Computed values

* AcAgCl4 (space group C2/m, No. 12): r2SCAN+rVV10 average Bader volume per Ag atom 20.7 Å3, average Bader volume per Ac atom 23.7 Å3, average Bader volume per Cl atom 29.1 Å3
* Ba6Zn5In (space group Cmmm, No. 65): DFT-r2SCAN Im ε_inter at ħω = 0.5 eV 51, Im ε_inter at ħω = 0.75 eV 34, Im ε_inter at ħω = 1 eV 27, Im ε_inter at ħω = 1.25 eV 18, Im ε_inter at ħω = 1.5 eV 13, Im ε_inter at ħω = 2 eV 14
* TaHTeSe (space group R3m, No. 160): r2SCAN+rVV10 average Bader charge of Ta 1.69 e, average Bader charge of H -0.49 e, average Bader charge of Te -0.44 e, average Bader charge of Se -0.75 e
* La2ThTaO6Cl3 (space group Pm): DFT-r2SCAN atomic volume 16.1 Å^3/atom
* K2Y4Cu4S9 (space group C2/m, No. 12): DFT-r2SCAN b-axis hole effective mass 0.59 m_0, m_h* at 7° from [10−1] 2.0 m_0, m_h* at 2° from [101] 2.7 m_0
* SrHg2 (space group Imma, No. 74): DFT-r2SCAN VLT (10 nm film) 34 %, width of the photon-energy range with hyperbolic dispersion 0.00 eV, mean imaginary part of the interband dielectric function from 800 to 2500 nm 29
* Ti2AgIn3 (space group P4/mmm): DFT-r2SCAN NN Ti–In separation 2.99 Å, NN Ag–In separation 3.02 Å
* Sr3Au2Zn4 (space group C2/m): DFT-r2SCAN bulk resistivity times mean free path along the axis where the product is largest 18.9 ×10⁻¹⁶ Ω m²
* Pd8Si2S (space group C2/m, No. 12): DFT-r2SCAN perceptual lightness L* 78, a* value 1, b* (CIELAB color) 3, colour coordinate C* (CIELAB) 3
* Ca2Mg3Zn (space group R-3m): DFT-r2SCAN (remark: metallic, and in good metals electrons carry most of the heat) Wiedemann–Franz electronic thermal conductivity at 300 K 51 W m-1 K-1, ratio of bulk to shear moduli (K/G) 1.50, compressional wave velocity 5.28 km s⁻¹, sound velocity v_T (shear mode) 3.14 km s⁻¹, average elastic wave velocity v_m 3.48 km s⁻¹, Debye temperature 350 K, κ_min 0.73 W m-1 K-1
* VFe2Zn (space group P4/mmm): DFT-r2SCAN main component V_zz of the EFG tensor at V 2.13 ×10²¹ V/m², V-site field-gradient asymmetry parameter 0.00, V quadrupolar coupling constant C_Q (absolute value) 2.68 MHz, frequency of the uppermost V NQR line 0.575 MHz, main component V_zz of the EFG tensor at Fe -0.04 ×10²¹ V/m², Fe-site field-gradient asymmetry parameter 0.00
* C10H16MgO14 (space group P2/m, No. 10): r2SCAN+rVV10 calculated band gap E_g 2.95 eV
* La4Mg (space group R-3m, No. 166): DFT-r2SCAN Fermi-level DOS projected onto La 5d orbitals (per eV per La atom) 1.43, Fermi-level DOS projected onto La 4f orbitals (per eV per La atom) 0.13
* V6MnIn (space group Pm-3): DFT-r2SCAN ω_p 2.78 eV, rms band velocity at the Fermi level 2.67 ×10⁵ m/s, resistivity–mean free path product (ρλ) 18.3 ×10⁻¹⁶ Ω m², degree of spin polarization of the current -11 %
* KBiMgI6 (space group P312): r2SCAN+rVV10 effective mass of electrons in the (001) plane 1.1 m_0, effective mass of electrons along the crystallographic c axis 0.77 m_0
* ZrTi4Co5 (space group P4/mmm, No. 123): DFT-r2SCAN Im ε_inter at ħω = 3 eV 26, Im ε_inter at ħω = 5 eV 9.6
* PdNpI6 (space group C2/m): DFT-HSE06 calculated minimum direct energy gap 1.59 eV
* CsAg2TiCl8 (space group P-1, No. 2): r2SCAN+rVV10 main component V_zz of the EFG tensor at Ti 1.14 ×10²¹ V/m², Ti-site field-gradient asymmetry parameter 0.65, Ti quadrupolar coupling constant C_Q (absolute value) 6.80 MHz, frequency of the uppermost Ti NQR line 1.39 MHz
* Tl3NpSb2Te6 (space group C2/m, No. 12): r2SCAN+rVV10 shifted to the HSE06 gap calculated optical absorption onset relative to E_g 0.39 eV, photon energy at which the direct absorption coefficient reaches 10 μm⁻¹ 1.65 eV, direct optical absorption coefficient α at λ = 589 nm 53 per μm, η_max of an ideal 0.5 μm thick solar cell (direct transitions only) 20.5 %
* Li3BiO(OH)4·2H2O (space group P-1, No. 2): r2SCAN+rVV10 electron m* at 17° relative to the a–b plane normal 0.83 m_0, electron effective mass at 15° from the a axis 2.0 m_0, electron effective mass m* along a direction tilted 5° from the reciprocal axis b* 9.7 m_0
* GdScZn4 (space group P6/mmm, No. 191): DFT-r2SCAN Re ε_r at 633 nm wavelength -5.6, imaginary part of the dielectric constant at a wavelength of 633 nm 13
* CoSnF6·6H2O (space group P-1, No. 2): r2SCAN+U+rVV10 number of 2p electrons per oxygen atom in filled states 5.1, occupied O 2p band center relative to the valence band maximum -4.67 eV, number of 1s electrons per hydrogen atom in filled states 0.3, occupied H 1s band center relative to the valence band maximum -7.85 eV, number of 2p electrons per fluorine atom in filled states 5.6, occupied F 2p band center relative to the valence band maximum -4.38 eV
* SrLaTeSe (space group R3m): r2SCAN+rVV10 Fermi-level DOS projected onto Sr 4d orbitals (per eV per Sr atom) 0.35, Fermi-level DOS projected onto La 5d orbitals (per eV per La atom) 1.14, Fermi-level DOS projected onto La 4f orbitals (per eV per La atom) 0.18, Fermi-level DOS projected onto Te 5s orbitals (per eV per Te atom) 0.003, Fermi-level DOS projected onto Te 5p orbitals (per eV per Te atom) 0.072, Fermi-level DOS projected onto Se 4p orbitals (per eV per Se atom) 0.061
* V2PdGa (space group P4/mmm, No. 123): DFT-r2SCAN NN Pd–Ga separation 2.58 Å, nearest-neighbour V–V distance 2.58 Å